First-principles data

[r2SCAN] LuNi₂B (space group P6₂22): √⟨v_F²⟩ = 2.58 10⁵ m/s